Simulation summary

PET-MAD-S 1.6 (machine-learned potential) predicts that MgAgSn [F-43m] has a ΔH_f of -0.2 eV/atom.
r²SCAN+D3(BJ)-ATM gives an Al_V center in trirutile VTa2O6 (1 of 4 replaced) (remark: not the ground state; doubtful: it includes the strain energy of another functional's geometry) a substitutional energy of -0.4 eV.